Computed values

| formula | symmetry | system | functional | remark | result | lab value |
|---|---|---|---|---|---|---|
| La2Ti4PdRh3 | Amm2 | - | TPSS | doubtful: it includes the strain energy of another functional's geometry | ΔE$_{mix}$ vs. I4/mmm LaTi$_2$Rh$_2$ and I4/mmm LaTi$_2$Pd$_2$ -9.488 meV per atom | - |
| rhombohedral Ca$_2$Cu$_3$Sn | R$\bar{3}$m | - | r2SCAN | - | crystallographic density D$_x$ 5.609 g/cm^3; average distance from each atom to its closest neighbor 2.878 Å; unit cell dimension a 5.491 Å; unit cell dimension c 13.25 Å; ⟨d$_{NN}$⟩ (Cu site, 12-fold coordination) 2.967 Å | - |
| hexagonal VSe (vanadium monoselenide) | P6$_3$/mmc | -2.4% biaxial strain in the (0001) plane, other dimensions held | TPSS | not the ground state | net spin moment 1.30 μB per atom | - |
| VB | I41/amd | - | rSCAN | doubtful: it includes the strain energy of another functional's geometry | E$_{form}$ -0.91 eV per atom | VB (Cmcm): formation enthalpy = -33.1 kcal/mol (298 K) |
| trigonal Sc$_2$S | P$\bar{3}$m1 | +2.4% uniaxial strain along [1-100] | HSE06 | - | lowest optical phonon frequency at Γ (imaginary shown as negative) 178.8 cm-1 | - |
| cubic MgPd$_2$In | Fm$\bar{3}$m | on the lattice of TiPd2In | PET-OMat-S (machine-learned potential) | without LO-TO splitting | maximum zone-center phonon frequency (no LO-TO splitting) 243 cm-1 | - |
| cubic MgZnSi | F$\bar{4}$3m | - | AM05 | - | volume per atom 18.4 Å³ per atom | - |
| trigonal VInAsF$_6$ | P3 | - | TASK | - | net spin moment 0.33 μB per atom | - |